Within r2SCAN+rVV10, the band of the Si-O stretch of OH bonded to Si (mixed with the motion of the slab's own bonds; the lower in wavenumber of 2 such; 2 modes per cell) at the reacting site after the step O-H* + SiMe3(NC4H8) → O-SiMe2(NC4H8)* + CH4 on SiO2(101) (α-cristobalite, 4.9 single silanols/nm²) (computational cell 1.6 nm² in area) (remark: the product may have lower forms) is found to have a bond length averaged over the stretching bonds of 1.629 angstrom, a Cartesian IFC between the bonded atoms in the bond direction of 26.2 eV/Å² and a participation of the named motion in the band of 65 %. The band of the C-O stretch of O bonded to C and Cu (one mode per cell) at the reacting site after the step Cu(acac)2 → Cu(acac)* + acac* on bare Ru(0001) (1.0 nm² cell) was studied in r2SCAN+rVV10 (remark: the product may have lower forms), where its bond length averaged over the stretching bonds equals 1.262 angstrom, its Cartesian IFC between the bonded atoms in the bond direction equals 44.1 eV/Å² and its participation of the named motion in the band equals 67 %.